We ran PBEsol on MnP-type RhSb(001) (9.5 Å film) and found that its γ_surf is 1.18 J m-2.
We ran PET-MAD-S 1.6 (machine-learned potential) on a neutral hafnium vacancy (V_Hf) in HfGaS (space group P4/nmm) (24-atom cell, from the pure elements) and found that its formation energy is 3.94 eV.
When ScPdP(010) (space group Pnma) (7.6 Å film) is calculated with HISS, the valence band maximum below the vacuum level is 4.38 eV.
When La₂YGaN (space group P4/mmm) is calculated with r²SCAN, the lattice parameter a is 5.068 Å and the lattice parameter c is 4.783 Å.
When the (110) surface of Mn4FePtNi4 (space group P4mm) (4.1 Å film) is calculated with PBEsol, the mean density of states in a window of roughly ±0.2 eV centred on EF is 0.778 states/eV per atom, the DOS spin polarization near EF is -27.79 % and the maximum local spin moment is 3.662 μB.
When RbSbTe₂(112̄0) (space group R3m) (4.4 Å film) is calculated with PBEsol, the mean nearest-neighbor separation is 2.966 Å, the slab thickness d between the centres of the outermost atoms is 2.762 Å and the shortest nearest-neighbor distance is 2.761 Å.
We ran HSE06 on Pb substituting for In (site 2 of 2) in In4Al3Sb7 (space group Imm2) (1 in 8) and found that its calculated widest gap in the density of states around EF is 0.367 eV and its calculated occupied-unoccupied gap is 0.000 eV.
We ran EAM (force field) on Co₂AgNi₆Cu₆ (space group Fmm2) and found that its bulk modulus is 136 GPa.
We ran HSE06 on the (100) surface of Ba2Cu3O5 (space group Cmmm) (4.0 Å film) and found that its workfunction is 3.93 eV.
We ran PBEsol on Ga₄AlP₄As (space group I4̄m2) and found that its heat of formation is -0.42 eV atom⁻¹.
We ran SevenNet-l3i5 (machine-learned potential) on Mg₂Sc₃Cu (space group P4/mmm) and found that its minimum optical phonon frequency ω_min at the Γ point (imaginary modes negative) is 86.92 cm-1.
When the (11-20) surface of TaNb2VC2 (space group P3m1) (6.1 Å film) is calculated with HISS+SOC (remark: doubtful), the workfunction is 3.29 eV.